[transition-state theory on HSE06-D3(BJ)//r²SCAN+rVV10] non-crystalline Si₃N₄ with 4.3 surface NH₂ and 4.3 surface NH per square nanometer, reaction N-H* + Hf(NMe2)4 → N-Hf(NMe2)3* + HNMe2 (Hf(NMe2)4 = tetrakis(dimethylamido)hafnium) at a full inhibitor layer of phenol (bound by phenol → C6H5O* + H*; 1.7 per nm²), less one molecule per cell,, supercell area 1.16 nm², p_gas = 10 Pa (remark: not checked against measurements; its edge-sharing tetrahedra may be unusually reactive; one patch of a glass that a learned potential made; the slab has a lower form; with estimated vibrations): Arrhenius activation energy of the reaction from the adsorbed state (250 °C) = 0.41 eV, log10 of the rate constant of the reaction from the adsorbed state in s⁻¹ (250 °C) = 9.2, log10 of the reverse rate constant in s⁻¹ (250 °C) = 8.9, log10 of the reaction probability per collision (250 °C) = -2.0
[r²SCAN+rVV10] bare ruthenium(0001), reaction HfCl4 → HfCl3* + Cl* at a full inhibitor layer of CF3C2H4SH (bound by CF3C2H4SH → C3H4SF3* + ½ H2; 5.7 per nm²), less one molecule per cell,, 1.57 nm² supercell (remark: not checked against measurements; the inhibitors move aside, over an unknown barrier; the reference layer relaxed to a lower form): reaction energy (from the separated reactants to the adsorbed products) = -0.76 eV
[transition-state theory on optB88-vdW//r²SCAN+rVV10] bare tungsten(110), reaction SiH(NMe2)3 → Si(NMe2)3* + H* (SiH(NMe2)3 = tris(dimethylamino)silane) at a full inhibitor layer of butanethiol (bound by BuSH → C4H9S* + ½ H2; 6.1 per nm²), supercell area 1.48 nm², p_gas = 10 Pa (remark: not checked against measurements; from a constrained structure, not a true saddle; the inhibitors move aside, over an unknown barrier; with estimated vibrations): Arrhenius activation energy of the reaction from the adsorbed state (250 °C) = 8.41 eV, log10 of the rate constant of the reaction from the adsorbed state in s⁻¹ (250 °C) = -70.7, log10 of the reaction probability per collision (250 °C) = -84.0
[transition-state theory on r²SCAN+rVV10] dried a-SiO₂ with strained, exposed Si sites and 1.4 free OH/nm², bis(ethylcyclopentadienyl)ruthenium adsorbed on a full inhibitor layer of (dimethylamino)trimethylsilane (bound by SiMe3(NMe2) → SiC3H9* + C2H6N*; 0.7 per nm²), supercell area 1.45 nm², p_gas = 10 Pa (remark: not checked against measurements; one patch of a glass that a learned potential made; the slab has a lower form; with estimated vibrations): log10 of the equilibrium fractional coverage by the intact molecule, ignoring reactions (250 °C) = -5.1
[r²SCAN+rVV10] pristine TiN(100), reaction [CH3S]* + Mo(CO)6 → [CH3S]Mo(CO)5* + CO at a full inhibitor layer of methanethiol (bound by MeSH → CH3S* + ½ H2; 6.2 per nm²), less one molecule per cell,, 1.78 nm² supercell: reacting Mo-S distance at the transition state = 3.21 Å, reacting Mo-C distance at the transition state = 3.13 Å
[r²SCAN+rVV10] amorphous HfO₂ with 6.7×10¹⁴ OH/cm², reaction SiMe2(nOct)(NMe2) → SiMe2(nOct)* + NMe2* (SiMe2(nOct)(NMe2) = (dimethylamino)dimethyl(octyl)silane), 2.39 nm² supercell (remark: one patch of a glass that a learned potential made; other bonds change too): length of the new Si-O bond in the product = 1.68 Å, length of the new N-Hf bond in the product = 2.14 Å
[HSE06-D3(BJ)//r²SCAN+rVV10] amorphous MoO3 with 4.1 OH per nm² (a model of molybdenum's native oxide), reaction [C2H5O]* + Ru(EtCp)2 → EtCp* + [C2H5O]Ru(EtCp) (Ru(EtCp)2 = bis(ethylcyclopentadienyl)ruthenium) at a full inhibitor layer of ethanol (bound by EtOH + OH* → C2H5O* + H2O; 3.4 per nm²), less one molecule per cell,, 1.46 nm² cell (remark: not checked against measurements; one patch of a glass that a learned potential made): reaction energy (from the separated reactants to the separated products) = 2.41 eV
[transition-state theory on r²SCAN+rVV10] bare copper(111), reaction HfCp(NMe2)3 → Hf(C5H5)(NMe2)2* + NMe2* (HfCp(NMe2)3 = (cyclopentadienyl)tris(dimethylamido)hafnium) at a full inhibitor layer of octylphosphonic acid (bound by OctPO3H2 → PC8H18O3* + ½ H2; 5.4 per nm²), less one molecule per cell,, supercell area 1.48 nm², p_gas = 10 Pa (remark: not checked against measurements; a surface atom is drawn up, over an unknown barrier; from a constrained structure, not a true saddle; the final products' energy is unknown; the inhibitors move aside, over an unknown barrier; the reference layer relaxed to a lower form; with estimated vibrations): log10 of the net rate per site in s⁻¹, ignoring competing reactions (150 °C) = -58.7, log10 of the net rate per site in s⁻¹, ignoring competing reactions (250 °C) = -48.6, log10 of the net rate per site in s⁻¹, ignoring competing reactions (350 °C) = -41.6
[r²SCAN+rVV10] bare Pt(111), H2 adsorbed on a full inhibitor layer of acetylacetone (enol) (bound by Hacac → C5H7O2* + ½ H2; 2.4 per nm²), 1.67 nm² cell: shortest distance from the molecule's H to the surface's H = 2.56 Å, net Bader charge of the adsorbed molecule = 0.00 e
[rev-vdW-DF2//r²SCAN+rVV10] W native oxide, modeled as a-WO₃ with 4.1 OH/nm², reaction Mo(MeCp)(CO)2(NO) → Mo(MeCp)(CO)(NO)* + CO (Mo(MeCp)(CO)2(NO) = dicarbonyl(methylcyclopentadienyl)(nitrosyl)molybdenum), 1.46 nm² supercell (remark: not checked against measurements; one patch of a glass that a learned potential made): reaction energy (from the separated reactants to the adsorbed products) = 0.29 eV, reaction energy (from the separated reactants to the separated products) = 0.43 eV, desorption energy of the gaseous product = 0.15 eV
[r²SCAN+rVV10] bare molybdenum(110), MoF6 adsorbed on a full inhibitor layer of aniline (bound by aniline → C6H6N* + ½ H2; 2.6 per nm²), 1.54 nm² supercell (remark: not checked against measurements; the adsorbed precursor is ionized, so this holds only at about one per cell): molecular adsorption energy (negative if bound) = -2.11 eV
[r²SCAN+rVV10] H/4H-SiC(0001) (one H on every first-layer Si), reaction Si-H* + Ru(dmbd)(CO)3 → Si-Ru(CO)3(dmbd·H)* (Ru(dmbd)(CO)3 = tricarbonyl(2,3-dimethylbutadiene)ruthenium), 0.98 nm² supercell (remark: on the hexagonally stacked one of this polytype's two terraces): length of the new H-C bond in the product = 1.14 Å, length of the new Ru-Si bond in the product = 2.85 Å
[optB88-vdW//r²SCAN+rVV10] Si(100)-(2×1), with one H on each dimer atom, carrying the product of Si-H* + Ru(tmm)(CO)3 → Si-Ru(CO)3(tmm·H)*, reaction Ru(CO)3(tmm·H)* + H2 → RuH(CO)3* + tmm·H2, 1.18 nm² cell (remark: not checked against measurements; the precursor's own reaction is doubtful): activation barrier (from the adsorbed state) = 1.27 eV, transition-state energy (relative to the separated reactants) = 1.22 eV, reaction energy (from the separated reactants to the adsorbed products) = -0.38 eV, reaction energy (from the separated reactants to the separated products) = 0.73 eV, desorption energy of the gaseous product = 1.11 eV
[HSE06-D3(BJ)//r²SCAN+rVV10] amorphous InGaZnO₄ with 6.9×10¹⁴ OH/cm², reaction O-H* + RuCp2 → O-Ru(C5H5)* + CpH (RuCp2 = bis(cyclopentadienyl)ruthenium), 1.16 nm² supercell (remark: r2SCAN+rVV10 missed its lab check on barriers; one patch of a glass that a learned potential made; the slab has a lower form): activation barrier (from the adsorbed state) = 2.17 eV, transition-state energy (relative to the separated reactants) = 1.07 eV
[transition-state theory on r²SCAN+rVV10] clean C54-TiSi₂(001) surface, reaction Hf(NMe2)4 → C8H23HfN4* + H* (by C-H scission; Hf(NMe2)4 = tetrakis(dimethylamido)hafnium) at a full inhibitor layer of bis(dimethylamino)dimethylsilane (bound by SiMe2(NMe2)2 → SiC4H12N* + C2H6N*; 1.3 per nm²), supercell area 1.57 nm², p_gas = 10 Pa (remark: not checked against measurements; a product has no bond to the surface, and might desorb; the slab has a lower form; with estimated vibrations): log10 of the reverse rate constant in s⁻¹ (250 °C) = 12.0